{"formula": "tetragonal CrMn8Ti6V", "sg": "I4/mmm, no. 139", "xc": "PET-OMat-S (machine-learned potential)", "shear modulus (Hill average) [GPa]": 69.10, "Young's modulus (Hill average) [GPa]": 181.0, "highest zone-centre vibration of the computed cell [cm⁻¹]": 322.3, "energy of mixing from Ti3VMn4 and Ti3CrMn4 in the P4/mmm structure [meV/atom]": -2.769, "Poisson's ratio (Hill average)": 0.309, "longitudinal speed of sound in a polycrystal [km/s]": 6.106}
{"formula": "AlGa2Ni2", "case": "(11-20) surface slab, about 8 Å thick (on the ordered crystal's own axes), with Si for the outermost Al", "xc": "HSE06", "calculated band gap [eV]": 0.00}
{"formula": "Co2PdNi6", "sg": "C2/m", "case": "(001) surface, 7.1 Å film", "xc": "LDA", "density of states within about 0.2 eV of the Fermi level [states/eV per atom]": 1.631, "spin polarisation near the Fermi level [%]": -77.78, "largest spin moment on one atom [μB]": 1.682}
{"formula": "Cu3Au-type Pt3Ti", "case": "indium on the titanium site (InTi), 1 in 8", "xc": "rMS-RPBEl", "remark": "doubtful: it includes the strain energy of another functional's geometry", "substitution energy [eV]": 1.61}
{"formula": "tetragonal HfMgZnZr", "sg": "P4mm, no. 99", "case": "(110) slab, 4.4 Å film", "xc": "r2SCAN", "surface energy [J/m2]": 1.46}
{"formula": "monoclinic Ag4AuPd", "sg": "C2/m, no. 12", "xc": "PBEsol", "elastic Debye temperature [K]": 237.4}
{"formula": "tetragonal MgSiTe4Tl2", "sg": "I-42m, no. 121", "case": "neutral vacancy on the tellurium sublattice (VTe), 32-atom cell, from the pure elements", "xc": "r2SCAN", "remark": "doubtful: it includes the strain energy of another functional's geometry", "defect formation energy [eV]": 1.97}
{"formula": "tetragonal InIr4Sc5", "sg": "P4/mmm, no. 123", "xc": "r2SCAN", "lattice constant a [Å]": 3.135, "lattice constant c [Å]": 18.34, "density [g/cm³]": 10.21, "mean distance to the nearest neighbour [Å]": 2.806, "shortest distance between two atoms [Å]": 2.758}
{"formula": "Na2WO4", "sg": "Fd-3m", "case": "neutral Na-on-W antisite, 28-atom cell", "xc": "PBEsol", "net spin moment of the cell [μB]": 1, "largest spin moment on one atom [μB]": 0.192}
{"formula": "trigonal CSeTa2Te", "sg": "P3m1, no. 156", "case": "phosphorus on the carbon site (PC), 1 in 7", "xc": "LDA", "density of states within about 0.4 eV of the Fermi level [states/eV per atom]": 0.259}
{"formula": "rhombohedral GeSb2Te4", "sg": "R3m, no. 160", "case": "ruthenium on the germanium site (RuGe), 1 in 4", "xc": "vdW-DF3-opt1", "calculated gap between filled and empty levels [eV]": 0.000}
{"formula": "chalcopyrite AgInTe2", "xc": "r2SCAN+SOC", "calculated widest gap near the Fermi level [eV]": 0.368, "calculated gap between filled and empty levels [eV]": 0.368, "experiment": "band gap 0.96 eV (chalcopyrite)"}
{"formula": "rhombohedral Ge2V3W3", "sg": "R32, no. 155", "case": "(10-10) slab, 7.9 Å film", "xc": "vdW-DF3-opt2", "density of states within about 0.2 eV of the Fermi level [states/eV per atom]": 0.840}
{"formula": "orthorhombic GaIn5Y6", "sg": "Cmmm, no. 65", "case": "(100) slab, 7.8 Å film", "xc": "LDA", "density of states within about 0.2 eV of the Fermi level [states/eV per atom]": 1.195}
{"formula": "orthorhombic CaGeMg", "sg": "Pnma, no. 62", "case": "(001) slab, 16.6 Å film", "xc": "HSE06", "calculated smallest direct gap [eV]": 0.392}
{"formula": "trigonal As4Cu2Fe2Sr3", "sg": "P-3m1, no. 164", "case": "lanthanum on the strontium site (LaSr) (next to 6 As and 6 Cu), 1 in 9", "xc": "PBEsol+DMFT", "largest lasting moment of a d shell in the paramagnet [μB]": 1.954, "largest instantaneous moment of a d shell [μB]": 2.426}